formula & symmetry & system & functional & remark & highest Γ-point phonon frequency [cm⁻¹] \\
\hline
RbPtO₆Cl & #149 & - & PBEsol & without LO-TO splitting & 727 \\
InAsS & #11 & +2.4% [100] uniaxial strain & PBEsol & doubtful: differences from other cells or methods may come from unequal k-meshes, smearings or other settings; without LO-TO splitting & 287 \\